First-principles data

compound; system; functional; remark; result
t-Hf0.5Zr0.5O2 (001) slab in vacuum (P42/nmc, 4 cation layers); 3.6 x 3.6 x 5.2 Å reference cell for hkl, interleaved Hf and Zr planes, top and bottom surfaces each with 2 H2O adsorbed per 26 Å² cell; r2SCAN+rVV10; "this method missed its lab check; the bare film is only metastable; it may have no barrier to the lower form; only metastable"; ΔE per adsorbed H2O with respect to the clean film (negative when adsorption is favored) -1.350 eV
t-ZrO2 (001) slab in vacuum (P42/nmc, 6 cation layers); hkl in the 3.6 × 3.6 × 5.2 Å cell setting, NH-for-O substitution at 2 per 26 Å² on each face; PBEsol on r2SCAN+rVV10 geometries; "not checked against measurements; the bare film is only metastable"; total-energy change per substitution of NH for O on the bare film, with uptake of NH3 and release of H2O (negative when energetically favoured) 1.032 eV
t-HfO2 (101) slab in vacuum (P42/nmc, 3 cation layers); indexed with a = 3.6 Å, b = 3.6 Å, c = 5.2 Å, 4 × (O → 2 F) per 45 Å² surface cell on each side; HSE06 on r2SCAN+rVV10 geometries; "not checked against measurements; the bare film is only metastable; it may have no barrier to the lower form; only metastable"; "ΔE per O → 2 F exchange vs. the bare slab (HF in, H2O out, negative if favorable) -1.218 eV; shift in bulk-based ionization potential from the bare-slab value (averaged over both surfaces) 3.10 eV"